Relaxed structures from a DFT study of an O vacancy near the interface of amorphous La2O3 on amorphous HfO2

They can include metastable forms and reference structures, such as a clean host or a free molecule. Learned potentials proposed many of the starting structures, and made any amorphous part.

A periodic cell (Hf40La36O133, charge +2), relaxed in r2SCAN:
209
Lattice="11 0 0 0 11 0 0 0 24.8596" pbc="T T T"
La 1.896 9.242 0.008
O 8.248 2.324 0.348
O 4.46 6.229 0.314
Hf 9.545 7.133 0.278
La 1.145 4.848 0.399
O 0.478 7.442 0.787
O 0.661 10.889 0.808
La 7.678 10.696 0.971
La 4.432 2.005 1.089
O 8.848 8.568 1.432
O 0.25 3.03 1.514
La 7.355 4.394 1.539
O 5.903 8.645 1.564
O 9.332 5.677 1.703
O 2.782 8.623 2.002
O 6.035 0.682 2.368
O 4.497 3.727 2.603
La 3.989 6.074 2.795
La 0.635 0.744 2.9
O 1.498 5.582 2.858
O 9.187 0.363 2.988
O 3.155 0.885 3.053
O 6.333 5.934 3.129
La 4.51 9.849 3.08
La 0.746 7.823 3.156
La 7.742 7.777 3.33
La 10.485 4.177 3.547
O 7.955 3.505 3.623
La 7.511 1.239 4.149
O 0.944 2.525 4.438
O 9.765 7.67 4.43
O 0.807 9.928 4.4
La 3.353 2.758 4.499
O 6.673 9.55 4.582
O 3.884 8.325 4.775
O 4.02 5.12 4.998
La 6.346 4.612 5.178
O 10.168 4.246 5.837
La 9.825 9.852 5.82
O 5.595 2.419 5.868
O 7.343 6.554 5.904
La 2.434 10.138 6.068
O 8.774 0.93 6.271
La 5.725 8.219 6.283
O 2.766 1.472 6.505
O 0.823 7.545 6.524
La 9.672 6.38 6.579
La 0.422 2.382 6.773
La 2.729 6.219 6.752
O 0.549 10.489 7.271
O 1.913 4.112 7.447
La 6.844 1.048 7.591
O 3.489 8.633 7.605
O 9.247 8.598 7.702
O 4.692 5.23 7.9
O 6.212 9.78 7.858
La 3.96 2.973 8.016
La 0.62 8.504 8.706
O 9.828 5.837 8.873
O 6.78 2.902 8.953
O 0.666 2.143 9.217
O 2.075 6.544 9.282
O 4.452 0.96 9.443
La 4.423 9.536 9.431
La 7.922 8.995 9.588
O 7.618 0.268 9.687
La 7.901 4.812 9.739
La 0.726 4.604 9.816
La 4.242 5.924 10.044
O 5.846 7.707 9.988
La 9.79 1.021 10.233
O 2.192 9.816 10.3
O 2.998 3.636 10.403
O 10.18 9.602 10.359
La 2.304 1.199 10.638
O 9.514 3.465 10.605
La 6.17 1.841 11.122
O 5.856 4.248 11.228
O 8.068 5.673 12.004
O 8.382 1.331 12.149
La 0.766 9.282 12.107
O 0.184 1.085 12.21
O 3.953 1.527 12.326
O 10.732 7.164 12.259
O 7.729 9.621 12.325
O 1.039 4.717 12.359
O 4.3 5.893 12.489
La 9.568 3.365 12.915
La 3.133 3.736 12.926
Hf 6.363 5.158 12.946
La 8.594 7.684 13.088
O 7.174 3.314 13.402
O 2.143 7.666 13.407
O 2.14 10.806 13.355
Hf 8.121 0.066 13.606
O 6.101 0.749 13.648
Hf 0.739 6.228 13.665
O 6.182 7.207 13.754
Hf 4.093 7.4 13.799
Hf 4.013 0.354 14.033
O 9.985 9.92 14.087
Hf 0.548 0.765 14.255
O 4.343 9.331 14.411
O 1.392 2.529 14.538
O 9.671 1.589 14.561
O 5.235 4.424 14.558
O 10.63 4.678 14.684
O 2.476 5.205 14.887
O 7.882 5.845 14.869
O 4.197 2.065 15.016
Hf 6.312 2.452 14.986
O 10.303 7.292 14.966
O 7.688 9.03 15.415
O 7.569 0.848 15.677
O 4.472 7.045 15.683
Hf 6.676 7.182 15.847
O 2.743 10.955 15.932
Hf 1.152 3.919 15.992
Hf 9.755 8.976 16.012
O 8.115 3.392 16.088
Hf 9.399 5.468 16.15
O 0.033 0.107 16.213
Hf 4.201 4.856 16.243
O 5.16 0.084 16.379
Hf 3.995 9.208 16.492
Hf 9.329 1.518 16.713
O 5.457 3.065 16.894
O 2.9 3.442 16.87
O 0.401 5.761 16.887
O 8.633 7.225 17
O 10.74 3.005 17.12
Hf 6.882 10.355 17.052
Hf 3.771 1.564 17.192
O 2.3 8.433 17.234
O 5.815 8.545 17.244
O 5.967 5.61 17.28
O 8.874 10.477 17.399
Hf 1.46 10.401 17.567
O 3.342 6.034 17.683
O 10.88 8.956 17.69
Hf 7.134 3.721 17.89
O 1.873 1.413 18.073
O 8.786 4.942 18.07
O 7.877 1.849 18.199
Hf 1.437 6.684 18.325
O 3.541 10.408 18.251
O 10.126 1.109 19.014
O 1.419 4.583 18.998
Hf 4.822 6.306 19.021
O 6.262 10.423 18.975
O 4.618 1.761 19.138
Hf 0.594 2.698 19.157
Hf 8.887 6.577 19.215
O 8.463 8.56 19.177
Hf 9.852 10.059 19.302
O 10.853 7.036 19.639
O 0.923 10.349 19.551
O 6.84 6.561 19.695
O 7.037 3.481 19.879
O 4.427 4.607 19.867
Hf 4.485 10.874 19.973
O 2.725 6.713 20.091
O 4.776 8.041 20.063
Hf 6.684 8.705 20.136
O 9.948 3.339 20.287
Hf 8.435 1.91 20.352
O 8.497 10.82 20.747
O 1.719 2.678 20.834
Hf 5.241 2.906 20.817
Hf 2.413 4.74 20.845
O 3.148 9.731 21.146
O 9.063 5.94 21.25
O 10.332 9.181 21.229
O 5.758 10.039 21.405
O 0.627 5.297 21.485
Hf 1.214 10.018 21.468
O 6.707 1.732 21.639
O 4.131 1.137 21.658
Hf 3.604 7.729 21.842
O 7.567 8.029 21.779
Hf 10.797 7.108 21.939
O 3.695 3.562 22.069
Hf 10.11 4.107 22.247
O 6.066 4.325 22.261
O 9.097 2.255 22.393
Hf 7.316 6.008 22.416
O 1.527 8.195 22.419
Hf 8.548 9.657 22.537
O 2.967 5.928 22.59
O 1.077 0.511 22.677
O 5.353 6.78 22.664
Hf 2.45 2.097 22.857
Hf 5.008 10.795 23.134
O 0.65 3.209 23.342
O 8.362 4.472 23.32
O 9.692 8.187 23.366
Hf 7.257 2.654 23.474
Hf 4.473 4.854 23.617
O 10.559 5.817 23.638
O 4.103 8.906 23.645
O 6.704 9.515 23.824
O 9.048 10.851 23.951
O 3.356 0.657 24.112
O 6.057 1.058 24.234
O 7.41 6.698 24.382
O 3.056 3.515 24.471
La 10.444 1.553 24.552
Hf 5.702 7.846 24.611
O 5.84 3.696 24.699

A periodic cell (Hf40La36O133), relaxed in r2SCAN:
209
Lattice="11 0 0 0 11 0 0 0 24.8596" pbc="T T T"
La 1.975 9.159 0.094
La 1.227 4.686 0.319
O 4.426 6.153 0.292
Hf 9.672 7.108 0.348
O 8.273 2.16 0.37
O 0.593 7.345 0.863
La 7.61 10.546 0.924
O 0.708 10.814 0.882
La 4.354 1.943 1.098
O 0.304 3.02 1.501
La 7.582 4.354 1.461
O 8.878 8.517 1.452
O 5.905 8.562 1.587
O 9.497 5.633 1.737
O 2.893 8.539 2.063
O 5.997 0.603 2.259
O 3.661 3.812 2.343
La 4.021 6.013 2.829
La 0.734 0.8 2.968
O 6.36 5.706 3.041
O 3.231 0.832 3.132
La 4.553 9.788 3.23
La 0.764 7.974 3.315
O 9.466 0.149 3.388
La 7.686 7.702 3.411
O 8.15 3.477 3.544
La 10.583 4.285 3.689
O 1.559 5.888 3.785
La 7.554 1.237 4.005
O 0.951 2.587 4.544
La 3.436 2.78 4.524
O 9.718 7.848 4.47
O 6.604 9.42 4.503
O 1.074 10.023 4.475
O 4.261 4.948 5.019
O 3.855 8.216 4.993
O 5.75 2.271 5.255
La 6.582 4.518 5.281
La 9.851 10.073 5.697
O 7.31 6.668 5.801
O 9.997 4.382 5.88
O 8.471 0.929 6.193
La 2.627 10.466 6.216
La 2.575 6.407 6.284
O 0.655 7.686 6.513
La 5.671 8.236 6.541
La 9.586 6.577 6.632
O 2.809 1.942 6.731
La 0.474 2.634 6.912
O 5.052 10.483 7.091
O 0.553 10.883 7.191
La 6.552 1.252 7.402
O 1.655 4.575 7.638
O 9.068 8.842 7.661
O 4.33 5.877 7.843
O 3.038 8.71 7.84
O 6.453 3.56 7.93
La 3.882 3.524 8.247
La 0.637 8.848 8.555
O 9.591 6.033 8.951
O 5.882 8.165 9.077
O 0.502 2.406 9.336
La 4.33 10.028 9.328
O 7.388 0.274 9.525
O 4.434 1.413 9.529
La 7.685 4.826 9.565
La 8.012 8.964 9.711
La 0.552 4.967 9.918
La 3.936 6.668 9.905
O 1.683 7.144 10.042
O 2.084 10.319 10.046
La 9.698 1.013 10.174
O 2.891 4.153 10.338
O 10.219 9.644 10.396
O 9.091 3.369 10.531
La 2.124 1.453 10.724
O 5.862 4.103 11.139
La 6.115 1.767 11.297
O 7.86 5.927 11.76
La 1.209 8.913 11.82
O 8.36 1.189 12.132
O 0.084 1.342 12.211
O 4.45 6.006 12.286
O 7.682 9.543 12.328
O 3.844 1.722 12.367
O 0.917 4.643 12.406
O 10.776 7.085 12.36
La 3.171 3.996 12.719
Hf 6.362 5.158 12.822
La 9.597 3.254 12.871
La 8.669 7.667 13.114
O 2.018 10.729 13.245
O 7.188 3.317 13.354
Hf 4.255 7.698 13.427
O 2.253 7.462 13.534
O 6.046 0.763 13.585
Hf 8.05 10.982 13.626
O 6.243 7.187 13.717
Hf 0.737 6.157 13.813
Hf 3.878 0.33 13.928
Hf 0.401 0.599 14.147
O 9.891 9.876 14.122
O 9.569 1.52 14.55
O 5.182 4.379 14.453
O 4.438 9.438 14.491
O 1.332 2.283 14.634
O 10.592 4.559 14.721
O 7.908 5.817 14.846
Hf 6.277 2.439 14.949
O 2.386 5.036 14.879
O 10.329 7.24 15.03
O 4.216 1.925 15.066
O 4.459 7.066 15.509
O 7.665 8.955 15.452
O 7.484 0.766 15.678
Hf 6.593 7.111 15.785
O 2.734 10.853 15.935
Hf 1.131 3.712 15.97
O 8.073 3.322 16.076
Hf 4.127 4.876 16.123
Hf 9.733 8.923 16.06
O 10.988 0.016 16.199
Hf 9.389 5.405 16.165
Hf 3.97 9.105 16.468
O 5.138 0.006 16.567
Hf 9.279 1.443 16.682
O 5.447 3.025 16.856
O 2.916 3.414 16.856
O 0.394 5.661 16.897
O 8.679 7.168 17.051
Hf 6.852 10.244 17.065
Hf 3.769 1.508 17.158
O 10.681 2.909 17.16
O 5.939 5.562 17.204
O 2.233 8.358 17.195
O 5.784 8.428 17.266
O 8.846 10.432 17.437
O 3.34 6.022 17.637
Hf 1.448 10.335 17.557
O 10.855 8.912 17.741
Hf 7.101 3.652 17.871
O 1.853 1.364 18.044
O 8.757 4.863 18.069
O 7.883 1.8 18.208
Hf 1.427 6.609 18.297
O 3.48 10.281 18.308
O 1.429 4.494 18.999
Hf 4.835 6.249 18.965
O 6.271 10.314 19.015
O 10.115 1.04 19.098
O 4.624 1.681 19.141
Hf 0.581 2.619 19.161
Hf 8.887 6.506 19.199
O 8.476 8.494 19.227
Hf 9.856 9.998 19.332
O 6.848 6.497 19.641
O 0.931 10.292 19.576
O 10.857 6.939 19.656
O 4.464 4.55 19.829
O 7.043 3.419 19.875
Hf 4.485 10.785 19.956
O 2.716 6.634 20.087
O 4.781 7.935 20.089
Hf 6.686 8.608 20.159
O 9.949 3.28 20.316
Hf 8.444 1.847 20.351
O 1.726 2.591 20.835
Hf 5.265 2.83 20.786
Hf 2.433 4.667 20.817
O 8.502 10.747 20.796
O 3.167 9.645 21.184
O 9.066 5.841 21.292
O 10.344 9.091 21.25
O 5.753 9.938 21.424
O 0.649 5.193 21.504
Hf 1.231 9.926 21.483
O 6.714 1.665 21.635
O 4.133 1.049 21.663
O 7.575 7.928 21.81
Hf 10.823 7.008 21.942
Hf 3.617 7.632 21.852
O 3.733 3.495 22.015
Hf 10.112 4.025 22.277
O 6.124 4.223 22.309
O 9.092 2.18 22.417
O 1.543 8.101 22.436
Hf 7.361 5.927 22.506
Hf 8.575 9.554 22.542
O 2.99 5.83 22.592
O 1.084 0.429 22.686
O 5.386 6.671 22.687
Hf 2.485 2.001 22.806
Hf 4.998 10.693 23.133
O 0.653 3.116 23.359
O 8.398 4.378 23.434
O 9.716 8.076 23.382
Hf 7.257 2.549 23.492
Hf 4.513 4.759 23.61
O 10.612 5.73 23.665
O 4.117 8.801 23.66
O 6.705 9.421 23.846
O 9.076 10.728 23.973
O 3.358 0.56 24.128
O 6.056 0.974 24.201
O 3.079 3.372 24.359
O 7.429 6.612 24.456
La 10.479 1.428 24.569
Hf 5.695 7.735 24.658
O 5.851 3.617 24.773

A periodic cell (Hf40La36O133), relaxed in r2SCAN:
209
Lattice="11 0 0 0 11 0 0 0 24.8596" pbc="T T T"
La 1.977 9.175 0.091
La 1.213 4.694 0.299
O 4.421 6.159 0.292
Hf 9.671 7.121 0.345
O 8.273 2.164 0.362
O 0.589 7.37 0.861
La 7.6 10.549 0.905
O 0.709 10.824 0.894
La 4.368 1.946 1.093
O 0.315 3.026 1.503
La 7.592 4.357 1.461
O 8.869 8.52 1.459
O 5.901 8.571 1.586
O 9.513 5.629 1.718
O 2.895 8.559 2.074
O 6.016 0.604 2.27
O 3.719 3.812 2.362
La 4.043 6.007 2.83
La 0.759 0.807 2.985
O 3.253 0.848 3.121
O 6.388 5.724 3.059
La 4.557 9.798 3.241
La 0.785 7.994 3.324
O 9.5 0.147 3.434
La 7.701 7.726 3.438
O 8.166 3.476 3.545
La 10.601 4.295 3.693
O 1.588 5.911 3.797
La 7.58 1.232 4.022
La 3.468 2.778 4.537
O 9.74 7.853 4.492
O 6.6 9.428 4.541
O 1.119 10.036 4.507
O 0.976 2.608 4.55
O 4.287 4.96 5.034
O 3.873 8.26 5.058
O 5.777 2.272 5.276
La 6.612 4.525 5.287
La 9.896 10.085 5.731
O 7.319 6.676 5.844
O 10.007 4.394 5.881
O 8.504 0.935 6.217
La 2.602 6.396 6.302
La 2.67 10.455 6.279
O 0.699 7.69 6.551
La 5.685 8.258 6.588
O 2.829 1.938 6.734
La 9.614 6.587 6.656
La 0.496 2.647 6.927
O 5.085 10.473 7.2
O 0.593 10.877 7.24
La 6.581 1.251 7.433
O 1.663 4.583 7.646
O 9.101 8.844 7.676
O 4.339 5.845 7.899
O 3.1 8.708 7.928
O 6.467 3.552 7.972
La 3.895 3.495 8.278
La 0.689 8.847 8.597
O 9.612 6.049 8.98
O 5.887 8.141 9.226
O 0.525 2.428 9.358
O 7.397 0.256 9.542
O 4.452 1.411 9.542
La 4.394 10.031 9.465
La 7.684 4.849 9.588
La 8.066 8.97 9.734
La 3.97 6.637 9.933
La 0.571 4.972 9.958
O 1.739 7.175 10.119
O 2.123 10.305 10.105
La 9.706 1.044 10.19
O 2.913 4.185 10.351
O 10.261 9.663 10.425
O 9.078 3.376 10.548
La 2.123 1.44 10.792
O 5.826 4.155 11.145
La 6.109 1.805 11.321
O 7.864 5.9 11.793
La 1.198 8.935 11.87
O 8.35 1.189 12.133
O 0.061 1.391 12.224
O 4.442 6.072 12.324
O 4.157 9.402 12.264
O 7.718 9.519 12.291
O 3.879 1.682 12.358
O 0.941 4.645 12.415
O 10.783 7.078 12.35
La 3.192 3.982 12.743
Hf 6.324 5.194 12.845
La 9.546 3.268 12.9
La 8.682 7.645 13.117
O 1.98 10.793 13.219
O 7.116 3.288 13.332
O 2.252 7.483 13.505
Hf 4.261 7.855 13.481
O 6.052 0.661 13.564
Hf 8.054 10.956 13.608
O 6.25 7.242 13.735
Hf 0.753 6.157 13.813
Hf 3.89 0.106 13.899
O 9.917 9.869 14.099
Hf 0.396 0.636 14.168
O 5.138 4.361 14.443
O 9.541 1.509 14.547
O 1.3 2.319 14.659
O 10.596 4.564 14.723
O 7.894 5.788 14.821
Hf 6.218 2.368 14.916
O 2.377 5.06 14.898
O 4.205 1.81 15.01
O 10.333 7.241 15.024
O 7.685 8.963 15.426
O 4.466 7.113 15.51
O 7.459 0.769 15.675
Hf 6.619 7.112 15.787
O 2.712 10.777 15.859
Hf 1.128 3.73 16.008
Hf 9.74 8.931 16.037
O 8.09 3.33 16.068
Hf 4.119 4.876 16.117
O 10.971 0.017 16.193
Hf 9.369 5.374 16.161
Hf 3.964 9.019 16.448
O 5.109 10.89 16.442
Hf 9.26 1.45 16.676
O 5.451 2.956 16.814
O 2.948 3.392 16.82
O 0.365 5.665 16.91
O 8.644 7.149 17.022
Hf 6.841 10.223 17.04
Hf 3.764 1.454 17.091
O 10.655 2.92 17.163
O 5.923 5.534 17.189
O 2.216 8.345 17.232
O 5.815 8.396 17.272
O 8.834 10.432 17.421
Hf 1.45 10.325 17.527
O 3.332 6.026 17.625
O 10.841 8.909 17.727
Hf 7.083 3.635 17.843
O 1.83 1.377 17.973
O 8.734 4.856 18.071
O 7.871 1.794 18.201
Hf 1.413 6.616 18.298
O 3.465 10.357 18.266
O 1.432 4.474 18.977
Hf 4.83 6.248 18.953
O 6.242 10.324 18.981
O 10.101 1.041 19.093
O 4.62 1.69 19.117
Hf 0.577 2.601 19.151
Hf 8.871 6.502 19.189
O 8.464 8.494 19.203
Hf 9.847 9.999 19.31
O 6.837 6.5 19.63
O 0.923 10.304 19.553
O 10.843 6.941 19.653
O 4.452 4.553 19.822
O 7.029 3.419 19.856
Hf 4.468 10.803 19.933
O 2.701 6.63 20.081
O 4.771 7.93 20.08
Hf 6.673 8.618 20.134
Hf 8.433 1.85 20.338
O 9.944 3.278 20.307
O 1.722 2.581 20.826
Hf 5.256 2.832 20.768
Hf 2.425 4.661 20.804
O 8.483 10.744 20.776
O 10.336 9.097 21.236
O 3.155 9.645 21.155
O 9.057 5.843 21.284
O 5.741 9.947 21.401
O 0.641 5.191 21.489
Hf 1.222 9.933 21.463
O 6.705 1.672 21.629
O 4.123 1.053 21.651
Hf 3.607 7.635 21.841
O 7.561 7.936 21.788
Hf 10.817 7.011 21.929
O 3.727 3.497 22.009
Hf 10.104 4.026 22.264
O 6.12 4.231 22.3
O 9.084 2.183 22.409
O 1.535 8.109 22.425
Hf 7.354 5.937 22.501
Hf 8.567 9.556 22.524
O 2.983 5.833 22.585
O 1.085 0.424 22.684
O 5.378 6.677 22.687
Hf 2.482 2.002 22.803
Hf 4.997 10.699 23.116
O 0.647 3.117 23.351
O 8.395 4.385 23.427
O 9.7 8.07 23.367
Hf 7.253 2.559 23.482
Hf 4.509 4.764 23.602
O 4.111 8.81 23.647
O 10.614 5.736 23.656
O 6.697 9.426 23.833
O 9.079 10.723 23.962
O 3.36 0.566 24.121
O 6.055 0.977 24.195
O 3.077 3.377 24.36
O 7.422 6.621 24.452
La 10.478 1.428 24.569
Hf 5.687 7.741 24.654
O 5.854 3.627 24.768

A periodic cell (Hf40La36O133, charge +1, net moment 1 μB), relaxed in r2SCAN:
209
Lattice="11 0 0 0 11 0 0 0 24.8596" pbc="T T T"
La 1.984 9.163 0.083
La 1.227 4.688 0.304
O 4.431 6.156 0.282
Hf 9.679 7.112 0.337
O 8.28 2.161 0.361
O 0.602 7.345 0.845
La 7.615 10.546 0.909
O 0.717 10.816 0.878
La 4.365 1.945 1.091
La 7.594 4.358 1.446
O 8.893 8.521 1.448
O 0.31 3.022 1.495
O 5.918 8.566 1.574
O 9.505 5.642 1.731
O 2.9 8.541 2.057
O 6.007 0.601 2.256
O 3.681 3.81 2.345
La 4.03 6.013 2.817
La 0.745 0.805 2.962
O 6.373 5.712 3.037
O 3.239 0.828 3.145
La 4.563 9.788 3.215
La 0.764 7.978 3.289
O 9.48 0.143 3.396
La 7.704 7.705 3.4
O 8.162 3.479 3.528
La 10.594 4.288 3.678
O 1.572 5.902 3.789
La 7.572 1.242 3.991
O 0.962 2.592 4.541
La 3.45 2.783 4.521
O 9.73 7.848 4.473
O 6.609 9.411 4.513
O 1.076 10.02 4.473
O 4.274 4.956 5.019
O 3.87 8.226 4.999
O 5.771 2.273 5.252
La 6.599 4.523 5.254
La 9.867 10.073 5.689
O 7.316 6.668 5.809
O 9.998 4.381 5.869
O 8.504 0.944 6.192
La 2.638 10.478 6.188
La 2.581 6.399 6.265
O 0.671 7.679 6.53
La 5.686 8.243 6.514
La 9.599 6.573 6.628
O 2.813 1.941 6.728
La 0.47 2.638 6.902
O 5.065 10.497 7.097
O 0.58 10.88 7.2
La 6.584 1.267 7.385
O 1.643 4.579 7.64
O 9.081 8.843 7.663
O 3.056 8.734 7.845
O 6.443 3.554 7.941
O 4.316 5.866 7.869
La 3.883 3.511 8.245
La 0.674 8.858 8.542
O 9.585 6.025 8.952
O 5.872 8.164 9.132
O 0.484 2.405 9.345
La 4.381 10.055 9.289
O 7.364 0.247 9.524
O 4.43 1.423 9.543
La 7.663 4.838 9.549
La 8.034 8.935 9.697
La 0.561 4.978 9.905
La 3.937 6.67 9.895
O 1.686 7.164 10.068
O 2.148 10.274 10.115
La 9.668 1.016 10.155
O 2.895 4.174 10.332
O 10.229 9.64 10.412
O 9.001 3.325 10.531
La 2.107 1.433 10.721
O 5.834 4.11 11.148
La 6.132 1.795 11.291
O 7.822 5.961 11.728
La 1.12 8.915 11.821
O 8.35 1.166 12.138
O 0.073 1.324 12.194
O 4.442 6.025 12.284
O 10.741 7.045 12.338
O 7.626 9.534 12.327
O 3.839 1.691 12.364
O 0.918 4.621 12.393
La 3.177 3.985 12.7
Hf 6.363 5.163 12.818
La 9.596 3.23 12.861
La 8.646 7.663 13.107
O 2.032 10.724 13.224
O 7.185 3.315 13.342
O 2.212 7.465 13.5
O 6.018 0.768 13.595
Hf 4.223 7.61 13.554
Hf 8.031 10.962 13.627
O 6.238 7.185 13.742
Hf 0.717 6.135 13.791
Hf 3.863 0.39 13.98
Hf 0.404 0.587 14.128
O 9.899 9.868 14.073
O 4.383 9.442 14.416
O 9.58 1.516 14.549
O 5.194 4.404 14.454
O 1.349 2.271 14.608
O 10.588 4.545 14.704
O 7.921 5.807 14.816
O 2.396 5.027 14.863
Hf 6.286 2.455 14.951
O 10.325 7.238 15.015
O 4.202 1.994 15.076
O 7.674 8.978 15.423
O 4.435 7.069 15.516
O 7.487 0.782 15.665
Hf 6.635 7.106 15.803
Hf 1.132 3.701 15.944
O 2.729 10.882 15.913
Hf 9.74 8.932 16.035
O 8.07 3.333 16.069
Hf 4.131 4.838 16.137
Hf 9.39 5.394 16.153
O 10.987 10.985 16.172
Hf 3.968 9.139 16.447
O 5.135 0.021 16.496
Hf 9.283 1.444 16.68
O 5.443 3.045 16.862
O 2.896 3.407 16.873
O 0.393 5.659 16.874
O 8.63 7.158 17.012
Hf 6.851 10.264 17.048
O 10.684 2.909 17.14
Hf 3.765 1.513 17.177
O 5.938 5.572 17.193
O 2.252 8.375 17.187
O 5.78 8.454 17.222
O 8.846 10.428 17.417
Hf 1.442 10.332 17.548
O 3.339 6.014 17.619
O 10.853 8.898 17.72
Hf 7.105 3.66 17.876
O 1.845 1.358 18.038
O 8.767 4.864 18.062
O 7.873 1.8 18.193
Hf 1.423 6.595 18.286
O 3.494 10.313 18.272
O 1.422 4.504 18.992
Hf 4.822 6.251 18.962
O 6.264 10.317 18.99
O 10.113 1.038 19.064
O 4.628 1.683 19.133
Hf 0.581 2.624 19.152
Hf 8.884 6.5 19.204
O 8.475 8.487 19.201
Hf 9.854 9.992 19.316
O 6.84 6.499 19.625
O 10.856 6.936 19.641
O 0.927 10.285 19.558
O 4.466 4.544 19.816
O 7.051 3.419 19.874
Hf 4.485 10.784 19.952
O 2.729 6.63 20.069
O 4.782 7.947 20.072
Hf 6.689 8.611 20.145
Hf 8.445 1.841 20.345
O 9.952 3.273 20.303
O 1.73 2.594 20.82
Hf 5.269 2.833 20.786
Hf 2.436 4.667 20.811
O 8.501 10.741 20.774
O 10.344 9.09 21.235
O 3.163 9.645 21.16
O 9.065 5.838 21.277
O 5.757 9.943 21.408
O 0.65 5.194 21.493
Hf 1.229 9.926 21.47
O 6.716 1.66 21.628
O 4.136 1.049 21.651
Hf 3.622 7.636 21.843
O 7.579 7.927 21.79
Hf 10.826 7.008 21.934
O 3.734 3.495 22.009
Hf 10.115 4.022 22.266
O 6.125 4.223 22.3
O 9.094 2.177 22.404
O 1.546 8.102 22.422
Hf 7.362 5.928 22.498
Hf 8.576 9.553 22.53
O 2.995 5.833 22.578
O 1.089 0.426 22.675
O 5.39 6.674 22.676
Hf 2.487 2.001 22.8
Hf 5.006 10.698 23.124
O 0.656 3.115 23.347
O 8.401 4.377 23.423
O 9.717 8.076 23.369
Hf 7.263 2.548 23.485
Hf 4.516 4.759 23.604
O 4.123 8.806 23.644
O 10.611 5.73 23.651
O 6.711 9.422 23.83
O 9.082 10.729 23.959
O 3.366 0.564 24.118
O 6.062 0.973 24.198
O 3.082 3.374 24.354
O 7.434 6.614 24.447
La 10.486 1.425 24.562
Hf 5.7 7.737 24.646
O 5.856 3.618 24.764
